Computed values

r2SCAN gives Ca₇N₆Sn in Ibam (remark: without LO-TO splitting) an ω_max(Γ) of 693 cm⁻¹.
r2SCAN predicts that CaN₄SrTi₂ in P4mm has a highest infrared-active longitudinal optical mode frequency of 872 cm⁻¹.
r2SCAN + SOC predicts that electron transport in Bi₄Pd₄Zr₃ in I4̄2m (remark: The undoped crystal's own electrons and holes change the coefficient by 10 μV/K or more up to 10¹⁸ per cm³ at 600 K and up to 10¹⁹ at 900 K, and the second set's often at heavier doping and lower temperature too. Those values hang on the gap, and on giving electrons and holes the same relaxation time. HSE06 gives these bands a gap of 0.54 eV) has a Seebeck coefficient at 300 K and a carrier concentration of 1e+18 cm⁻³ of -368 μV K⁻¹, a Seebeck coefficient at 300 K and a carrier concentration of 1e+19 cm⁻³ of -180 μV K⁻¹, a Seebeck coefficient at 300 K and a carrier concentration of 1e+20 cm⁻³ of -80 μV K⁻¹ and a Seebeck coefficient at 300 K and a carrier concentration of 1e+21 cm⁻³ of -58 μV K⁻¹.
HSE06 gives holes in beta′-As2Te3 in P21/m a Seebeck coefficient at 900 K and a carrier concentration of 1e+18 cm⁻³ of -28 μV K⁻¹, a Seebeck coefficient at 900 K and a carrier concentration of 1e+19 cm⁻³ of 378 μV K⁻¹, a Seebeck coefficient at 900 K and a carrier concentration of 1e+20 cm⁻³ of 293 μV K⁻¹ and a Seebeck coefficient at 900 K and a carrier concentration of 1e+21 cm⁻³ of 131 μV K⁻¹.
r2SCAN gives LaZn3Ge in Cmcm a relative increase in electrical resistivity with temperature at 300 K of 0.35 % per K, a ρ(77 K) of 4.0 micro-ohm cm, a 8 nm wire resistivity at 300 K along the best of three axes of 36 micro-ohm cm, a current-weighted electron mean free path at 300 K of 8.8 nm, a Drude relaxation time at 300 K of 11 fs and an electronic thermal conductivity κ_e at 300 K estimated using the Wiedemann-Franz law of 35 W m-1 K-1.
r2SCAN predicts that hexagonal diamond Si has a slope of E_g(T) at 300 K from lattice expansion alone of -0.03 meV/K, a ΔE_g from zero-point lattice expansion of 5 meV and an implicit (lattice dilation) shift of E_g at 300 K from its static-lattice value of -3 meV.
r2SCAN+U gives Sr3MnTiO7 in I4mm (at 300 K) a lattice thermal conductivity κ_L in the a direction of 7.1 W m-1 K-1, a κ_L along b of 7.1 W m-1 K-1 and a c-axis phonon thermal conductivity k_ph of 3.7 W m-1 K-1.
r2SCAN predicts that O₆SrV₂ in Pnma (at 300 K) has a phonon frequency below which 50% of the heat is carried of 72 cm⁻¹ and a phonon frequency below which 90% of the heat is carried of 380 cm⁻¹.
r2SCAN+U gives CaFeO₆Te in P312 (remark: Force constants that were fitted to randomly displaced supercells do give a clearly imaginary mode, which these waves may have missed; without LO-TO splitting) an ω_max(Γ) of 722 cm⁻¹.
r2SCAN gives Gd3MnAlS7 in P63 (at 300 K) a phonon frequency below which 50% of the heat is carried of 35 cm⁻¹ and a phonon frequency below which 90% of the heat is carried of 75 cm⁻¹.
r2SCAN gives Y3WB7 in Cmcm (remark: has imaginary modes) a softest phonon mode frequency (negative if unstable) of -141 cm⁻¹.
r2SCAN+rVV10 and r2SCAN predicts that CaP₂Sr in P6̄2m has a maximum thickness-shear electromechanical coupling coefficient k² of 0.4 %, a maximum e_31,f of a clamped film of 0.14 C m⁻² and a maximum harvesting FOM (e_31,f)²/(ε_0ε_r) of 0.23 GPa.
HSE06 + SOC gives Ba2LaZn2TaO8 in P4/mmm an intrinsic carrier density at 600 K of 3.9e+14 per cm³ and an intrinsic carrier density at 900 K of 3.8e+16 per cm³.
r2SCAN predicts that S₄Y₂Zn in Pnma (at 300 K) has a third-order force as a percentage of the second-order force for classical thermal displacements of 20, a % of heat-carrying phonon scattering from 4ph processes of 7 and a percentage contribution of tunneling to thermal conductivity of 6.
r2SCAN + SOC predicts that mobile holes (h⁺) in HgC₄N₂H₄Br₂ in C2/m has a Seebeck coefficient at 300 K and a carrier concentration of 1e+18 cm⁻³ of 646 μV K⁻¹, a Seebeck coefficient at 300 K and a carrier concentration of 1e+19 cm⁻³ of 449 μV K⁻¹, a Seebeck coefficient at 300 K and a carrier concentration of 1e+20 cm⁻³ of 254 μV K⁻¹ and a Seebeck coefficient at 300 K and a carrier concentration of 1e+21 cm⁻³ of 70 μV K⁻¹.
r2SCAN predicts that AsMgNa in P4/nmm has an electron–LO-phonon coupling constant α_e of 0.858, an electron polaron binding energy E_p of 20 meV, a polaron-renormalized electron effective mass of 0.19 mₑ, a hole–LO-phonon Fröhlich coupling α_h of 2.01, a stabilisation energy of the hole polaron of 48 meV and a polaronic hole mass of 0.92 mₑ.